Ga2SbTeSe3 in Cm by r²SCAN -> mean distance from Se to its 2 nearest neighbours 2.432 Å, mean distance from Te to its 2 nearest neighbours 2.652 Å
SrInAlTe2Se2 in Pnc2 by r²SCAN -> mean distance from Se to its 2 nearest neighbours 2.523 Å
As2OSe2 in P2_1 by r2SCAN+D3(BJ) -> mean distance from Se to its 2 nearest neighbours 2.443 Å